cesium hydrosulfide (CsSH) (No. 87), electron carriers by r2SCAN + spin-orbit coupling → maximum PF/τ at 300 K with a Seebeck coefficient of at least 100 μV/K in magnitude 3.9 ×10¹⁰ W/(m K² s), maximum PF/τ at 600 K with a Seebeck coefficient of at least 100 μV/K in magnitude 16 ×10¹⁰ W/(m K² s), maximum PF/τ at 900 K with a Seebeck coefficient of at least 100 μV/K in magnitude 36 ×10¹⁰ W/(m K² s)